formula  symmetry  method  total magnetic moment per atom [Bohr magnetons per atom]
Cs2KCr3Te6  C2/m  B3LYP  0.75
TiVO$_{4}$  P2$_{1}$/m  HISS  0.17